[HSE06 hybrid DFT] Ca2VO3 [P-3m1] (remark: not the ground state): formation energy per atom = -2.8 eV per atom
[DFT (PBEsol)] MnCo3Al2Ga2 [P4/mmm], 4 + 4 superlattice: DOS within ~0.4 eV of E_F = 0.532 states/eV per atom, spin polarization ratio near the Fermi energy = -5.59 %, largest on-site spin moment = 2.115 μB, magnetocrystalline anisotropy energy (MAE, easy axis positive) = 0.059 meV per atom, magnetocrystalline anisotropy energy density (positive for an easy axis) = 0.815 MJ/m³, atomic orbital magnetic moment (most magnetic element) = 0.030 μB